Calculated properties

Crystal  Space group  Method  Result
Cd1 Hg3 Te4  #215  r²SCAN+rVV10  PDOS(E<sub>F</sub>) of mercury 5d orbitals per eV per atom of Hg 0.00; PDOS(E<sub>F</sub>) of cadmium 4d orbitals per eV per atom of Cd 0.00; PDOS(E<sub>F</sub>) of tellurium 5s orbitals per eV per atom of Te 0.00; PDOS(E<sub>F</sub>) of tellurium 5p orbitals per eV per atom of Te 0.004
Cs2Au2Cd3  C2/m  r2SCAN meta-GGA  PDOS(E<sub>F</sub>) of gold 5d orbitals per eV per atom of Au 0.035; PDOS(E<sub>F</sub>) of cadmium 4d orbitals per eV per atom of Cd 0.004
Ca5In2Sn  I4/mcm  r2SCAN meta-GGA  PDOS(E<sub>F</sub>) of calcium 3d orbitals per eV per atom of Ca 0.47; PDOS(E<sub>F</sub>) of indium 5s orbitals per eV per atom of In 0.010; PDOS(E<sub>F</sub>) of indium 5p orbitals per eV per atom of In 0.94; PDOS(E<sub>F</sub>) of tin 5s orbitals per eV per atom of Sn 0.016; PDOS(E<sub>F</sub>) of tin 5p orbitals per eV per atom of Sn 0.40
B2 O6 Sc1 Sr1  #148  r2SCAN meta-GGA  PDOS(E<sub>F</sub>) of strontium 4d orbitals per eV per atom of Sr 0.063; PDOS(E<sub>F</sub>) of scandium 3d orbitals per eV per atom of Sc 0.14; PDOS(E<sub>F</sub>) of boron 2p orbitals per eV per atom of B 0.010; PDOS(E<sub>F</sub>) of oxygen 2p orbitals per eV per atom of O 0.90
Ga2 In1 Sc3  #123  r2SCAN meta-GGA  PDOS(E<sub>F</sub>) of scandium 3d orbitals per eV per atom of Sc 0.83; PDOS(E<sub>F</sub>) of indium 5s orbitals per eV per atom of In 0.019; PDOS(E<sub>F</sub>) of indium 5p orbitals per eV per atom of In 0.26; PDOS(E<sub>F</sub>) of gallium 4s orbitals per eV per atom of Ga 0.033; PDOS(E<sub>F</sub>) of gallium 4p orbitals per eV per atom of Ga 0.18
Au1 Ba1 Bi1  #109  r²SCAN+rVV10  PDOS(E<sub>F</sub>) of barium 5d orbitals per eV per atom of Ba 0.095; PDOS(E<sub>F</sub>) of gold 5d orbitals per eV per atom of Au 0.041; PDOS(E<sub>F</sub>) of bismuth 6s orbitals per eV per atom of Bi 0.007; PDOS(E<sub>F</sub>) of bismuth 6p orbitals per eV per atom of Bi 0.18
Al1 Ni2 Pt2 Ti2 Zn1  #115  r2SCAN meta-GGA  PDOS(E<sub>F</sub>) of titanium 3d orbitals per eV per atom of Ti 1.06; PDOS(E<sub>F</sub>) of nickel 3d orbitals per eV per atom of Ni 0.89; PDOS(E<sub>F</sub>) of platinum 5d orbitals per eV per atom of Pt 0.30; PDOS(E<sub>F</sub>) of zinc 3d orbitals per eV per atom of Zn 0.008; PDOS(E<sub>F</sub>) of aluminum 3p orbitals per eV per atom of Al 0.34
SrCoIrAs2  I-4m2  r2SCAN meta-GGA  PDOS(E<sub>F</sub>) of strontium 4d orbitals per eV per atom of Sr 0.36; PDOS(E<sub>F</sub>) of cobalt 3d orbitals per eV per atom of Co 0.59; PDOS(E<sub>F</sub>) of iridium 5d orbitals per eV per atom of Ir 0.43; PDOS(E<sub>F</sub>) of arsenic 4s orbitals per eV per atom of As 0.021; PDOS(E<sub>F</sub>) of arsenic 4p orbitals per eV per atom of As 0.27
Ni1 Sb1 Zr1  #62  r2SCAN meta-GGA  PDOS(E<sub>F</sub>) of zirconium 4d orbitals per eV per atom of Zr 0.81; PDOS(E<sub>F</sub>) of nickel 3d orbitals per eV per atom of Ni 0.41; PDOS(E<sub>F</sub>) of antimony 5s orbitals per eV per atom of Sb 0.007; PDOS(E<sub>F</sub>) of antimony 5p orbitals per eV per atom of Sb 0.092
S3 Se1 Si2 Y6  #12  r2SCAN meta-GGA  PDOS(E<sub>F</sub>) of yttrium 4d orbitals per eV per atom of Y 0.43; PDOS(E<sub>F</sub>) of silicon 3p orbitals per eV per atom of Si 0.12; PDOS(E<sub>F</sub>) of selenium 4p orbitals per eV per atom of Se 0.066; PDOS(E<sub>F</sub>) of sulfur 3p orbitals per eV per atom of S 0.051
Hf1 Se1 Te1  #156  r²SCAN+rVV10  PDOS(E<sub>F</sub>) of hafnium 5d orbitals per eV per atom of Hf 0.062; PDOS(E<sub>F</sub>) of tellurium 5s orbitals per eV per atom of Te 0.001; PDOS(E<sub>F</sub>) of tellurium 5p orbitals per eV per atom of Te 0.014; PDOS(E<sub>F</sub>) of selenium 4p orbitals per eV per atom of Se 0.015
NaW2O2Cl6  Imm2  r²SCAN+U+rVV10  PDOS(E<sub>F</sub>) of tungsten 5d orbitals per eV per atom of W 0.26; PDOS(E<sub>F</sub>) of oxygen 2p orbitals per eV per atom of O 0.067; PDOS(E<sub>F</sub>) of chlorine 3p orbitals per eV per atom of Cl 0.021
Al1 Ba1 Cu1 Sr1  #160  r²SCAN+rVV10  PDOS(E<sub>F</sub>) of barium 5d orbitals per eV per atom of Ba 1.01; PDOS(E<sub>F</sub>) of strontium 4d orbitals per eV per atom of Sr 0.71; PDOS(E<sub>F</sub>) of copper 3d orbitals per eV per atom of Cu 0.13; PDOS(E<sub>F</sub>) of aluminum 3p orbitals per eV per atom of Al 1.35
Ga1 Sr2 Zn3  #8  r2SCAN meta-GGA  PDOS(E<sub>F</sub>) of strontium 4d orbitals per eV per atom of Sr 0.62; PDOS(E<sub>F</sub>) of zinc 3d orbitals per eV per atom of Zn 0.006; PDOS(E<sub>F</sub>) of gallium 4s orbitals per eV per atom of Ga 0.026; PDOS(E<sub>F</sub>) of gallium 4p orbitals per eV per atom of Ga 0.43
Au6 Ca1 Mg1  #123  r2SCAN meta-GGA  PDOS(E<sub>F</sub>) of calcium 3d orbitals per eV per atom of Ca 0.28; PDOS(E<sub>F</sub>) of gold 5d orbitals per eV per atom of Au 0.092
In1 Pd2 Sr1  #51  r2SCAN meta-GGA  PDOS(E<sub>F</sub>) of strontium 4d orbitals per eV per atom of Sr 0.27; PDOS(E<sub>F</sub>) of palladium 4d orbitals per eV per atom of Pd 0.22; PDOS(E<sub>F</sub>) of indium 5s orbitals per eV per atom of In 0.050; PDOS(E<sub>F</sub>) of indium 5p orbitals per eV per atom of In 0.57
As2 Mg2 Ni1  #194  r2SCAN meta-GGA  PDOS(E<sub>F</sub>) of nickel 3d orbitals per eV per atom of Ni 1.02; PDOS(E<sub>F</sub>) of arsenic 4s orbitals per eV per atom of As 0.013; PDOS(E<sub>F</sub>) of arsenic 4p orbitals per eV per atom of As 0.87
K1 Rh1 S3 U1  #63  r2SCAN meta-GGA  PDOS(E<sub>F</sub>) of rhodium 4d orbitals per eV per atom of Rh 0.61; PDOS(E<sub>F</sub>) of uranium 6d orbitals per eV per atom of U 0.069; PDOS(E<sub>F</sub>) of uranium 5f orbitals per eV per atom of U 1.08; PDOS(E<sub>F</sub>) of sulfur 3p orbitals per eV per atom of S 0.070
Y11Ru4In9  Cmmm  r2SCAN meta-GGA  PDOS(E<sub>F</sub>) of yttrium 4d orbitals per eV per atom of Y 0.53; PDOS(E<sub>F</sub>) of ruthenium 4d orbitals per eV per atom of Ru 0.54; PDOS(E<sub>F</sub>) of indium 5s orbitals per eV per atom of In 0.031; PDOS(E<sub>F</sub>) of indium 5p orbitals per eV per atom of In 0.23
Cu3 Sc2 Si1  #194  r2SCAN meta-GGA  PDOS(E<sub>F</sub>) of scandium 3d orbitals per eV per atom of Sc 0.91; PDOS(E<sub>F</sub>) of copper 3d orbitals per eV per atom of Cu 0.10; PDOS(E<sub>F</sub>) of silicon 3p orbitals per eV per atom of Si 0.16
Ni2Pt  C2/m  r2SCAN meta-GGA  PDOS(E<sub>F</sub>) of nickel 3d orbitals per eV per atom of Ni 1.34; PDOS(E<sub>F</sub>) of platinum 5d orbitals per eV per atom of Pt 0.52
Sc2MnC3  Pbam  r2SCAN meta-GGA  PDOS(E<sub>F</sub>) of scandium 3d orbitals per eV per atom of Sc 0.31; PDOS(E<sub>F</sub>) of manganese 3d orbitals per eV per atom of Mn 0.47; PDOS(E<sub>F</sub>) of carbon 2p orbitals per eV per atom of C 0.17
Cr1 Ti5  #65  r2SCAN meta-GGA  PDOS(E<sub>F</sub>) of titanium 3d orbitals per eV per atom of Ti 0.70; PDOS(E<sub>F</sub>) of chromium 3d orbitals per eV per atom of Cr 0.23
Ca1 Cu1 La1  #107  r²SCAN+rVV10  PDOS(E<sub>F</sub>) of calcium 3d orbitals per eV per atom of Ca 0.51; PDOS(E<sub>F</sub>) of lanthanum 5d orbitals per eV per atom of La 1.55; PDOS(E<sub>F</sub>) of lanthanum 4f orbitals per eV per atom of La 0.12; PDOS(E<sub>F</sub>) of copper 3d orbitals per eV per atom of Cu 0.14